Simulation summary

| Compound | Case | Method | Remark | E$_{TS}$ relative to the isolated neutral site and a free H atom [eV] |
|---|---|---|---|---|
| oxygen vacancy (V_O) close to the interface between amorphous Al$_2$O$_3$ and amorphous SiO$_2$ | 6.1 Å into the amorphous SiO2 from interface 1, total charge 0, reaction: among the atoms of Si-Si + a free H atom, a step that forms Si-H | r²SCAN | one path at one site in one model; a more direct path may be much lower; may include a change elsewhere in the stack; not checked against measurements | -0.06 |